DFT results

Crystal, System, Method, Remark, Result
a shorted capacitor of polar (Pca21) Hf0.5Zr0.5O2 (001) between W(110) electrodes, "8 cation planes thick, ordered alloy, bcc W strained to fit the film, abrupt single-domain model, polarization counted from cubic fluorite, with Ru in place of the metal of the electrode's first plane at its top interface, polarized toward the top interface", RPBE on r2SCAN+rVV10 geometries, not checked against measurements; an electrode reconstructed, out-of-plane electric field E_film (negative if opposed to the polarization P) 4.7 MV/cm
wurtzite AlN(0001) thin-film capacitor with its top and bottom Al(111) electrodes shorted together, "12-cation-layer film, fcc Al electrodes strained to the film's lattice, monodomain, sharp interfaces", r2SCAN+rVV10, not checked against measurements; an electrode reconstructed, out-of-plane electric field E_film (negative if opposed to the polarization P) 0.4 MV/cm
short-circuited capacitor of (100)-oriented tetragonal Hf0.5Zr0.5O2 (space group P42/nmc) with (001)-oriented nickel electrodes, "8 cation planes thick, ordered alloy, clamped to the polar phase's lattice, pseudocubic indices, fourfold axis in the plane along the polar phase's long axis, fcc Ni strained to fit the film, abrupt single-domain model", RPBE on r2SCAN+rVV10 geometries, not checked against measurements, strength of the electric field in the film perpendicular to its plane 0.0 MV/cm
wurtzite AlN(0001) thin-film capacitor with its top and bottom Pt(111) electrodes shorted together, "8 cation planes thick, fcc Pt strained to fit the film, single domain, with 1/3 O added for each outermost cation at its top interface, polarized toward the top interface", TASK on r2SCAN+rVV10 geometries, not checked against measurements; an electrode reconstructed; an interface reacted, out-of-plane electric field E_film (negative if opposed to the polarization P) -8.4 MV/cm
"TiN/Al0.67Sc0.33N/TiN stack in short circuit ((0001)-oriented wurtzite film, Ti-terminated (111) electrodes)", "8 cation planes thick, ordered alloy with zigzag chains of the rarer cation, rock-salt TiN strained to fit the film, abrupt single-domain model, with 1/3 N removed and 1/3 O added for each outermost cation at its top interface, polarized away from the top interface", RPBE on r2SCAN+rVV10 geometries, not checked against measurements; the electrode is strained by up to 5.6%, out-of-plane electric field E_film (negative if opposed to the polarization P) 7.5 MV/cm
(001)-oriented polar orthorhombic Hf0.5Zr0.5O2 (space group Pca2_1) between short-circuited (110)-oriented niobium electrodes, "monodomain ferroelectric 8 cation layers thick, bcc Nb strained to be commensurate with it, ordered cation sublattice, sharp interfaces, zero of polarization at cubic fluorite", PBEsol on r2SCAN+rVV10 geometries, not checked against measurements, out-of-plane electric field E_film (negative if opposed to the polarization P) -0.1 MV/cm
wurtzite-structured Al0.75Y0.25N(0001) thin film with boron-terminated ZrB2(0001) top and bottom electrodes shorted together, "ZrB2 of AlB2 structure type constrained to the film's in-plane cell, ordered alloy 8 cationic layers thick with minority cations along zigzag chains, one domain, sharp interfaces", PBEsol on r2SCAN+rVV10 geometries, not checked against measurements; the electrode is strained by up to 5.6%, out-of-plane electric field E_film (negative if opposed to the polarization P) 5.3 MV/cm
tetragonal KNbO3(001) thin film (space group P4mm) with vanadium (001) top and bottom electrodes shorted together, "16 cation planes thick, ending in NbO2 below and KO above, bcc V strained to fit the film, abrupt single-domain model, polarized away from the top interface", LDA on r2SCAN+rVV10 geometries, "not checked against measurements; the electrode is strained by up to 5.8%; sensitive to the k-mesh; carriers spilled into the film in r2SCAN+rVV10, so barriers and fields reflect a pinned band edge, not the interface", out-of-plane electric field E_film (negative if opposed to the polarization P) 0.5 MV/cm
wurtzite-structured AlN(0001) thin film with ruthenium (0001) top and bottom electrodes shorted together, "8 cation planes thick, hcp Ru strained to fit the film, abrupt single-domain model, with 2/3 N added for each outermost cation at its top interface, polarized away from the top interface", LDA on r2SCAN+rVV10 geometries, not checked against measurements, out-of-plane electric field E_film (negative if opposed to the polarization P) 7.2 MV/cm
MIM capacitor of t-phase (P42/nmc) HfO2 (100) with its Ta-terminated TaN(111) top and bottom electrodes shorted, "film of 8 cation layers held to the polar phase's cell, pseudocubic indexing, 4-fold axis in-plane and aligned with the polar phase's long axis, rock-salt (B1) TaN in-plane strained to the film, abrupt, single domain", PBEsol on r2SCAN+rVV10 geometries, not checked against measurements; an electrode reconstructed, strength of the electric field in the film perpendicular to its plane 0.0 MV/cm
"MFM capacitor at V = 0 (film: Pca21 Hf0.5Zr0.5O2 (001), both electrodes: TiN (111) with Ti termination)", "8 cation planes thick, ordered alloy, rock-salt TiN strained to fit the film, abrupt single-domain model, polarization counted from cubic fluorite, with Ta in place of all the outermost cations and 1/2 O added for each outermost cation at its top interface, polarized away from the top interface", r2SCAN+rVV10, not checked against measurements; the film became distorted at an interface, out-of-plane electric field E_film (negative if opposed to the polarization P) -5.3 MV/cm
"MFM capacitor at V = 0 (film: Pca21 ZrO2 (001), both electrodes: TiN (111) with Ti termination)", "8 cation planes thick, rock-salt TiN strained to fit the film, abrupt single-domain model, polarization counted from cubic fluorite, with 1 O added for each outermost cation at its top interface, polarized away from the top interface", TASK on r2SCAN+rVV10 geometries, not checked against measurements, out-of-plane electric field E_film (negative if opposed to the polarization P) -5.3 MV/cm
a shorted capacitor of polar (Pca21) Hf0.5Zr0.5O2 (001) between Mo(110) electrodes, "8 cation planes thick, ordered alloy, bcc Mo strained to fit the film, abrupt single-domain model, polarization counted from cubic fluorite, with Sc in place of all the outermost cations and 1/2 O removed for each outermost cation at its top interface, polarized away from the top interface", TASK on r2SCAN+rVV10 geometries, not checked against measurements, out-of-plane electric field E_film (negative if opposed to the polarization P) -6.2 MV/cm
a shorted capacitor of wurtzite Al0.67Sc0.33N (0001) between Mo(110) electrodes, "8 cation planes thick, ordered alloy with zigzag chains of the rarer cation, bcc Mo strained to fit the film, single domain, with Ti in place of the metal of the electrode's first plane at its top interface, polarized toward the top interface", TASK on r2SCAN+rVV10 geometries, not checked against measurements; an interface reacted, out-of-plane electric field E_film (negative if opposed to the polarization P) -1.5 MV/cm
Pca2_1 Hf0.5Zr0.5O2(001) ferroelectric capacitor with Si-terminated CoSi2(001) electrodes under short-circuit boundary conditions, "8 cation planes thick, ordered alloy, fluorite-type CoSi2 strained to fit the film, abrupt single-domain model, polarization counted from cubic fluorite, with 1/2 O removed for each outermost cation at its top interface, polarized toward the top interface", PBEsol on r2SCAN+rVV10 geometries, not checked against measurements; the electrode is strained by up to 5.1%, out-of-plane electric field E_film (negative if opposed to the polarization P) -0.8 MV/cm
(001)-oriented polar orthorhombic HfO2 (space group Pca2_1) between short-circuited (0001)-oriented ruthenium electrodes, "8 cation monolayers, misfit taken up by straining the hcp Ru, atomically abrupt interfaces, no domain walls, polarization referred to the cubic fluorite structure", RPBE on r2SCAN+rVV10 geometries, not checked against measurements; the electrode is strained by up to 6.4%, out-of-plane electric field E_film (negative if opposed to the polarization P) 2.7 MV/cm